Calculated properties

According to DFT-LDA, Ag2Al2SeS3 [C2] (remark: doubtful: it includes the strain energy of another functional's geometry) has an E_form of -0.75 eV atom⁻¹.
At the r²SCAN level, CaCd2Ga2N4 [Cm] (on the lattice of CaMg2Ga2N4) shows a calculated band-gap energy of 0.98 eV.
According to PET-OMat-S (machine-learned potential), Ca2RuGaN [P4/mmm] (remark: without LO-TO splitting) has a highest-frequency Γ mode without LO–TO splitting of 668 cm-1.
At the PET-OMat-S (machine-learned potential) level, Sr2MnSnO6 [I4/m] shows a lowest zone-center optical phonon frequency (negative if imaginary) of -43.50 cm-1.
According to r²SCAN, V4SnN2Se [P-6m2] (remark: doubtful) has a mean density of states in a window of roughly ±0.2 eV centred on EF of 0.531 states/eV per atom and a maximum local spin moment of 1.419 Bohr magnetons.
At the PET-OMat-S+D3(BJ) (machine-learned potential) level, Zn3In2Se6 [R3] shows an elastic stiffness c44 of 17.20 GPa, a νH of 0.283, a longitudinal sound speed in the polycrystalline material of 3.636 km s⁻¹, a transverse elastic wave velocity in the polycrystal of 2.000 km s⁻¹ and a Debye temperature from elastic constants of 226.2 K.
At the r2SCAN+rVV10 level, PdO2 [P63mc] shows an average electron effective mass of 0.77 m_0.
At the r2SCAN+D3(BJ)-ATM level, AgInI4 [I-4] (pressurized to 3 GPa) (remark: without LO-TO splitting) shows a highest-frequency Γ mode without LO–TO splitting of 190 cm-1.
At the rVV10 level, GeCl2 [P212121] (remark: doubtful) shows an a-axis length of 5.955 Å and a mean NN distance of 2.469 Å.
At the AM05 level, CaAgCuSi2 [I-4m2] (at 1.5 GPa) shows a volume per atom of 16.9 A^3/atom.
At the WC level, Mg2ScNbO6 [R3] shows an average electron effective mass of 2.08 m_0.
According to GGA-PBEsol, TaBiO5 [C2/c] (in the VBiO5 lattice) has a lowest zone-center optical phonon frequency (negative if imaginary) of -45.51 cm-1.
At the r²SCAN level, ZnAl2SnAs4 [I-42m] shows a calculated density of 4.645 g/cm³, a mean NN distance of 2.479 Å, an a-axis length of 5.772 Å, a lattice parameter c of 11.54 Å and a mean distance d_avg of the 4 nearest atoms from the Al site of 2.468 Å.
At the r²SCAN level, Hf2Pd2LiAg [Amm2] (remark: without LO-TO splitting) shows a highest-frequency Γ mode without LO–TO splitting of 464 cm-1.
At the r²SCAN level, BaPtH4 [Immm] shows a volume per atom of 14.2 A^3/atom.
At the r²SCAN level, TaSiGe [P3_212] shows a lowest zone-center optical phonon frequency (negative if imaginary) of 94.89 cm-1.
According to PET-OMat-S (machine-learned potential), Mn2CoZn [P4mm] (-0.75% biaxial strain in the (100) plane) has a strain energy per atom of -0.440 meV per atom and an avg. in-plane stress (+ = tension) of -1.063 GPa.
According to LAK, CaHfN2 [I-42d] has an average electron effective mass of 0.54 m_0.
According to PBEsol+SOC, Mn3ZnO4 [P-43m] (remark: not the ground state) has a net magnetization of 1.87 μ_B/atom.
At the GGA-PBEsol level, SiGe3O8 [P2/m] shows an E_form of -1.99 eV atom⁻¹.
According to r²SCAN, Pb3Sn3S2Se4 [P-3m1] has a volume per atom of 27.4 A^3/atom.
At the GGA-PBEsol level, FrAu2CuSe2 [C2/m] (in the FrAu2CuS2 lattice) shows a static k value of 8.8.
According to MACE-MPA-0+D3(BJ) (machine-learned potential), nitrogen [P6_3/mmc] (pressurized to 1.5 GPa) has a volume per atom of 18.3 A^3/atom.
According to GGA-PBEsol, Fe2AgAl3 [P4/mmm] has a mean density of states in a window of roughly ±0.4 eV centred on EF of 0.794 states/eV per atom, a spin polarisation of the electronic states near the Fermi level of -33.81 % and a maximum local spin moment of 0.417 Bohr magnetons.
At the BLYP level, SrNiCuZn [R3m] shows a mean density of states in a window of roughly ±0.2 eV centred on EF of 0.526 states/eV per atom and an average band velocity magnitude at EF of 5.101 10⁵ m/s.
At the GGA-PBEsol level, TiSiC2 [R3m] (+2% biaxial strain in (0001), no Poisson relaxation) shows a lowest zone-center optical phonon frequency (negative if imaginary) of 85.57 cm-1.
At the GGA-PBEsol level, Cd4Zn3S6Se [R3m] shows a hole effective mass mh* harmonically averaged over directions of 0.393 m_0, a VRH shear modulus G of 21.77 GPa, a Hill-averaged Young's modulus of 58.71 GPa, an elastic stiffness c11 of 95.63 GPa and an elastic stiffness c12 of 46.36 GPa.
According to HSE, CaLiSn [I4/mmm] (in the CaLiBi lattice) (remark: without LO-TO splitting) has a highest-frequency Γ mode without LO–TO splitting of 354 cm-1.
At the r²SCAN level, Be6S5O [P31m] shows an average electron effective mass of 0.50 m_0.
According to HSE, YMoO3 [Pnma] (ε_[001] = +1.2%, uniaxial) (remark: not the ground state) has a volume per atom of 12.2 A^3/atom.
According to GGA-PBEsol, Na2CdThTe4 [P2/m] (remark: without LO-TO splitting) has a highest-frequency Γ mode without LO–TO splitting of 167 cm-1.
At the PET-OMAD-S (machine-learned potential) level, TaNb4 [I4/mmm] shows a VRH shear modulus G of 21.44 GPa, a Hill-averaged Young's modulus of 61.44 GPa, an elastic stiffness c11 of 194.2 GPa, an elastic stiffness c12 of 130.9 GPa, an elastic stiffness c13 of 131.8 GPa and an elastic stiffness c33 of 195.8 GPa.